First-principles data

GGA-PBE run on FeAgO2 (Pna2_1) finished: max. atomic moment = 3.25 μB, saturation magnetic polarisation Js = 0.00 T, ferromagnetic stabilization energy relative to the lowest competing magnetic order = -548.5 meV per magnetic atom
HSE run on Nb4Te17I4 (C2/c) finished: calculated minimum direct band gap = 1.46 eV
r2SCAN+U run on MnGeO3 perovskite finished: mass per unit volume = 6.01 g/cm^3, energy relative to the most stable decomposition products = 75 meV atom⁻¹; vs observed: MnGeO3 (orthopyroxene (enstatite type), Pbca): density 4.777 g/cm³ (X-ray lattice constants)
r²SCAN run on PtUAs (F-43m) finished: mean atomic volume = 22.9 Å³/atom
r²SCAN run on Mo3Li4Cs2O12 (P1) finished: mean atomic volume = 18.9 Å³/atom
r²SCAN run on Pb3Mg3TeO14P2 (P321) finished: r2SCAN electronic dielectric constant = 3.44
r2SCAN+rVV10 run on Si2O3(OH)2·2H2O (Cc) finished: enthalpy of formation = -1.83 eV per atom; vs observed: H6Si2O7 (phase not stated): formation enthalpy -611.2 kcal/mol (298 K)
GGA-PBEsol run on MoInF6 (Imma) finished: max. atomic moment = 1.60 μB, saturation magnetic polarisation Js = 0.00 T, ferromagnetic stabilization energy relative to the lowest competing magnetic order = -35 meV per magnetic atom